SrF2(110) (Fm-3m), fluorite structure, 16.4 Å slab, stepped cleavage, lateral cell 4.09 Å by 11.58 Å, fluorine atom (F) lying 2.02 Å under the outermost atom / r²SCAN / Bader charge -0.86 e / shortest F-Sr distance 2.438 Å
CdS(111) (F-43m), Cd atom 2.01 Å beneath the outermost atom on one side of a stepped slab, thickness 20.4 Å, in-plane cell 8.31 Å × 8.31 Å, cell angle 60° / r²SCAN (remark: may depend on the slab's thickness) / Bader charge 0.89 e / shortest Cd-S distance 2.474 Å
PdSi(001) (Pnma), MnP-type structure, axes b < a < c, 18.4 Å slab, with a stepped cut in a cell of 6.56 × 6.56 Å at 116°, for the Pd atom 1.78 Å below the outermost atom / r²SCAN / Bader charge -0.55 e / shortest Pd-Si distance 2.357 Å
SrTiO3(111) (Pm-3m), Pm-3m perovskite, slab thickness 15.8 Å, stepped cut, 5.52 × 9.57 Å lateral supercell, Sr lying 0.27 Å under the outermost atom / r²SCAN (remark: in r2SCAN the structure is unstable, or nearly so, even before it's strained; may depend on the slab's thickness) / Bader charge 1.65 e / shortest Sr-O distance 2.456 Å